Computed values

Formula & Case & Method & Remark & Ga-N distance at the transition state (a bond that the reaction forms) [Å] & Cl-H distance at the transition state (a bond that the reaction forms) [Å] & N-H distance at the transition state (a bond that the reaction breaks) [Å] & Ga-Cl distance at the transition state (a bond that the reaction breaks) [Å] & Lower bound on the transition state's imaginary frequency [cm-1] \\
\hline
GaN(0001) with co-adsorbed H on surrounding sites & reaction GaCl3(g) + NH2* → NH(GaCl2)* + HCl(g) (exchange with a surface group; the two bonds swap partners) at a surface Ga atom, 0.75 ML H coverage, H on an adjacent Ga, 1.05 nm² surface cell & r²SCAN+rVV10 & the surface rearranged as it relaxed & 1.87 & 1.50 & 1.36 & 3.28 & 328 \\